First-principles data

| formula | symmetry | case | theory | energy relative to the unstrained cell [meV/atom] | mean in-plane stress, positive in tension [GPa] |
|---|---|---|---|---|---|
| ordered W0.5Mo0.5Se0.5Te1.5 | P3m1, trigonal | -1.2% biaxial strain in the (0001) plane | rev-vdW-DF2 | 4.017 | -2.073 |